DFT results

## CH3CH(CH3)OH* → CH3CH(CH2)OH* + H* on Mo(110) precovered with 2.7 CH2CHCH2/nm², 1.12 nm² cell
RPBE//rev-vdW-DF2 results
remark: the reactant is unbound in this method, so this means little
E_TS − E_IS, with the adsorbed reactant as initial state: 1.25 eV

## bond scission in adsorbed SiHI2 yielding SiI2* + H* on the Si/Ti-terminated (131) plane of the C54 polymorph of TiSi2 (Miller indices for a < b < c)
r2SCAN+rVV10//rev-vdW-DF2 results
remark: the same calculation in rev-vdW-DF2 missed its lab check; a lower path, on which other bonds change too, may exist
E_TS − E_IS, with the adsorbed reactant as initial state: 1.27 eV

## the reaction Al(Me-amd)(CH3)2* → Al(CH3)2* + Me-amd* on Al/Ru-terminated RuAl(110), Me-amd: N,N'-dimethylacetamidinate
optB88-vdW//rev-vdW-DF2 results
remark: the same calculation in rev-vdW-DF2 missed its lab check; further bonds break past the saddle
E_TS − E_IS, with the adsorbed reactant as initial state: 0.13 eV
transition-state energy referenced to the vapour-phase reactant: -1.92 eV

## the reaction H2O2* → 2 OH* on Ir(111) precovered with 1.9 hfac per nm², 1.61 nm² cell, hfac: hexafluoroacetylacetonate
r2SCAN+rVV10//rev-vdW-DF2 results
remark: the same calculation in rev-vdW-DF2 missed its lab check on clean surfaces' barriers; an adsorbed state may be short-lived; the saddle has no imaginary mode on a rigid slab; the saddle is mainly another motion than the bond's breaking; the top lies below the separated reactants or products
E_TS − E_IS, with the adsorbed reactant as initial state: -0.01 eV

## the reaction MoOCl4* → MoOCl3* + Cl* on Si-terminated Mo3Si(110) precovered with 17.7 Mo per nm², 1.35 nm² cell
RPBE//rev-vdW-DF2 results
remark: an adsorbed state may be short-lived; it may split as it lands
E_TS − E_IS, with the adsorbed reactant as initial state: 0.21 eV

## the reaction Ni(dmap)2* → Ni(CH3N(CH3)CH2C(CH3)O)(dmap)* + H* on Al/Ni-terminated NiAl(110) precovered with 4.9 C2H5 per nm², 1.64 nm² cell, dmap: 1-dimethylamino-2-propoxide
r2SCAN+rVV10//rev-vdW-DF2 results
remark: the same calculation in rev-vdW-DF2 missed its lab check on clean surfaces' barriers; the barrier may be too high, as the path starts above the reactants' lowest state
E_TS − E_IS, with the adsorbed reactant as initial state: 1.15 eV
transition-state energy referenced to the vapour-phase reactant: 0.33 eV

## reaction Cu(hfac)(vtms)* → Cu(vtms)* + hfac* on Al/Cu-terminated θ-CuAl2(101), hfac: hexafluoroacetylacetonate, vtms: vinyltrimethylsilane, SiC5H12
RPBE//rev-vdW-DF2 results
remark: the top lies below the separated reactants or products
E_TS − E_IS, with the adsorbed reactant as initial state: -0.06 eV
transition-state energy referenced to the vapour-phase reactant: -0.27 eV

## the reaction SiH4* → SiH3* + H* on Ru/Si-terminated CsCl-type RuSi(110) precovered with 2.1 tmm per nm², 0.97 nm² cell, tmm: trimethylenemethane
RPBE//rev-vdW-DF2 results
remark: it may split as it lands
E_TS − E_IS, with the adsorbed reactant as initial state: 0.35 eV

## splitting of surface-bound CH3Br into surface-bound CH3 and one bromine adatom on the (001) face of beta-Mo2N terminated by molybdenum and nitrogen
optB88-vdW//rev-vdW-DF2 results
remark: the same calculation in rev-vdW-DF2 missed its lab check; a structure isn't fully relaxed
E_TS − E_IS, with the adsorbed reactant as initial state: 0.30 eV
transition-state energy referenced to the vapour-phase reactant: -0.60 eV

## the reaction Ti(CH3)(Cp)* → Ti(Cp)* + CH3* on Si/Ti-terminated Ti5Si3(0001)
optB88-vdW//rev-vdW-DF2 results
remark: the same calculation in rev-vdW-DF2 missed its lab check; the program warned about an electronic state
E_TS − E_IS, with the adsorbed reactant as initial state: 0.60 eV

## the reaction Rh(cyclo[CCHCHCHCH])(C2H4)2* → Rh(C2H4)2* + cyclo[CCHCHCHCH]* on Rh(100)
RPBE//rev-vdW-DF2 results
remark: an adsorbate's ring lies on the surface, and has nearly left its metal; the saddle has no imaginary mode on a rigid slab
E_TS − E_IS, with the adsorbed reactant as initial state: 0.47 eV

## NH3* → NH2* + H* on Ru(0001) precovered with 3.9 C2H5/nm², 1.02 nm² cell
RPBE//rev-vdW-DF2 results
E_TS − E_IS, with the adsorbed reactant as initial state: 1.25 eV
activation energy of the reverse reaction from the separately adsorbed products: 1.56 eV
transition-state energy referenced to the vapour-phase reactant: 1.20 eV
E_TS(covered) − E_TS(clean), both relative to the gas phase: 0.47 eV

## dissociation of adsorbed SiBrCH3 into adsorbed CH3 and SiBr on Si-terminated ZrSi2(021) (lattice parameters c < a < b)
optB88-vdW//rev-vdW-DF2 results
remark: the same calculation in rev-vdW-DF2 missed its lab check
E_TS − E_IS, with the adsorbed reactant as initial state: 1.41 eV

## the reaction Ni(dmap)2* → Ni(CH3N(CH3)CH2C(CH3)O)(dmap)* + H* on Ni/Si-terminated NiSi(111), dmap: 1-dimethylamino-2-propoxide
rev-vdW-DF2 results
remark: this method missed its lab check
E_TS − E_IS, with the adsorbed reactant as initial state: 1.87 eV
transition-state energy referenced to the vapour-phase reactant: -2.84 eV

## AlI3* → AlI2* + I* on Cl-precovered, Al-terminated Al3Ta(110) (8.6 Cl/nm²), 1.4 nm² cell
RPBE//rev-vdW-DF2 results
remark: the surface itself rearranges; the layer rearranges into a lower form than its reference; the layer has a lower arrangement that the search missed; counts from the reactant's rearranged layer; may include a further rebuilding of the surface; the reactant is unbound in this method, so this means little
E_TS − E_IS, with the adsorbed reactant as initial state: 1.38 eV

## the reaction cyclo[C(CH3)(NCH3)N(CH3)Si]* → SiC(CH3)(NCH3)2* on Co(0001)
r2SCAN+rVV10//rev-vdW-DF2 results
remark: the same calculation in rev-vdW-DF2 missed its lab check; an earlier saddle may be higher; only an estimate, as no saddle converged
E_TS − E_IS, with the adsorbed reactant as initial state: 0.52 eV

## the reaction SiH2Br* → SiHBr* + H* on Sc/Si-terminated ScSi(010) (axes c < a < b)
rev-vdW-DF2 results
remark: this method missed its lab check; a bond is so stretched that an adsorbate may be little more than its pieces; the saddle has no imaginary mode on a rigid slab; the top lies below the separated reactants or products
E_TS − E_IS, with the adsorbed reactant as initial state: 0.58 eV

## the reaction AlH3(N(CH3)3)* → AlH2(N(CH3)3)* + H* on Al/Cu-terminated η2-CuAl(001) (axes b < c < a)
rev-vdW-DF2 results
remark: this method missed its lab check
E_TS − E_IS, with the adsorbed reactant as initial state: 0.64 eV
transition-state energy referenced to the vapour-phase reactant: -1.54 eV

## C–H bond cleavage in adsorbed 1,3-cyclohexadiene to give cyclo[CH2CHCHCHCHCH]* and H* on Pt(111), chd: 1,3-cyclohexadiene
r2SCAN+rVV10//rev-vdW-DF2 results
remark: the same calculation in rev-vdW-DF2 missed its lab check
E_TS − E_IS, with the adsorbed reactant as initial state: 0.60 eV
transition-state energy referenced to the vapour-phase reactant: -2.32 eV

## the reaction CoCp2* → Co(cyclo[CCHCHCHCH])(Cp)* + H* on Co/Si-terminated CoSi(100) precovered with 5.1 CH3 per nm², 1.56 nm² cell
RPBE//rev-vdW-DF2 results
remark: the reactant is unbound in this method, so this means little
E_TS − E_IS, with the adsorbed reactant as initial state: 0.27 eV

## the reaction CH3CH2I* → C2H5* + I* on Cu(111)
r2SCAN+rVV10//rev-vdW-DF2 results
remark: the same calculation in rev-vdW-DF2 missed its lab check; a structure isn't fully relaxed
E_TS − E_IS, with the adsorbed reactant as initial state: 0.17 eV
transition-state energy referenced to the vapour-phase reactant: -0.70 eV

## CH2C(CH)CH2* dissociation to CH2CCH* + CH2* on Ni2Al3(10-11)-Al
rev-vdW-DF2 results
remark: this method missed its lab check
E_TS − E_IS, with the adsorbed reactant as initial state: 1.67 eV

## decomposition of WOF4* to WF4* + O* over silicon-terminated tetragonal WSi2(112) with preadsorbed iodine (5.6 atoms/nm²), 1.24 nm² cell
optB88-vdW//rev-vdW-DF2 results
remark: the same calculation in rev-vdW-DF2 missed its lab check on clean surfaces' barriers; the surface itself rearranges; the layer has a lower arrangement that the search missed; the layer rearranges into a higher form than its reference, and a lower one may exist; may include a further rebuilding of the surface; DFT didn't follow the whole path
E_TS − E_IS, with the adsorbed reactant as initial state: 2.50 eV

## reaction MoH2Cp2* → MoH2(Cp)* + (Cp)* on Si-terminated tetragonal MoSi2(112) precovered with 7.3 H per nm², 1.65 nm² cell
RPBE//rev-vdW-DF2 results
remark: the surface itself rearranges; the layer rearranges into a higher form than its reference, and a lower one may exist; DFT didn't follow the whole path
E_TS − E_IS, with the adsorbed reactant as initial state: 2.67 eV
transition-state energy referenced to the vapour-phase reactant: 2.71 eV

## reaction iPr-amd* → CH3CH(CH3)NC(CH2)NCH(CH3)CH3* + H* on Co/Si-terminated CoSi2(110), iPr-amd: N,N'-diisopropylacetamidinate
r2SCAN+rVV10//rev-vdW-DF2 results
remark: the same calculation in rev-vdW-DF2 missed its lab check
E_TS − E_IS, with the adsorbed reactant as initial state: 0.97 eV

## reaction Al(N(CH3)2)Br* → AlBr* + N(CH3)2* on Al-terminated D023-ZrAl3(110)
r2SCAN+rVV10//rev-vdW-DF2 results
remark: the same calculation in rev-vdW-DF2 missed its lab check
E_TS − E_IS, with the adsorbed reactant as initial state: 0.99 eV

## reaction Si2H6* → 2 SiH3* on Ni-terminated δ-Ni2Si(100) (axes b < a < c) precovered with 13.4 Si per nm², 1.05 nm² cell
RPBE//rev-vdW-DF2 results
remark: the reactant is unbound in this method, so this means little
E_TS − E_IS, with the adsorbed reactant as initial state: 1.19 eV

## reaction Al(C2H5)2(Cp)* → Al(C2H5)(Cp)* + C2H5* on Al/Co-terminated CoAl(110)
rev-vdW-DF2 results
remark: this method missed its lab check; an adsorbate's ring lies on the surface, and has nearly left its metal; the program warned about an electronic state; the top lies below the separated reactants or products
E_TS − E_IS, with the adsorbed reactant as initial state: -0.03 eV

## reaction HfCpN* → Hf(Cp)* + N* on Hf/N-terminated HfN(100)
r2SCAN+rVV10//rev-vdW-DF2 results
remark: the same calculation in rev-vdW-DF2 missed its lab check
E_TS − E_IS, with the adsorbed reactant as initial state: 2.84 eV

## reaction Sc(MeCp)3* → Sc(cyclo[C(CH2)CHCHCHCH])(MeCp)2* + H* on Al/Sc-terminated Al3Sc(111) precovered with 15.3 Al per nm², 2.03 nm² cell
r2SCAN+rVV10//rev-vdW-DF2 results
remark: the same calculation in rev-vdW-DF2 missed its lab check on clean surfaces' barriers; the surface itself rearranges
E_TS − E_IS, with the adsorbed reactant as initial state: 1.14 eV
transition-state energy referenced to the vapour-phase reactant: -0.14 eV

## the reaction SiHCl3* → SiHCl2* + Cl* on Si-terminated NbSi2(10-12) precovered with 16.3 F per nm², 1.53 nm² cell
optB88-vdW//rev-vdW-DF2 results
remark: the same calculation in rev-vdW-DF2 missed its lab check on clean surfaces' barriers; the surface itself rearranges; the layer has a lower arrangement that the search missed; the barrier may be too high, as the path starts above the reactants' lowest state; the layer rearranges into a higher form than its reference, and a lower one may exist; may include a further rebuilding of the surface
E_TS − E_IS, with the adsorbed reactant as initial state: 4.38 eV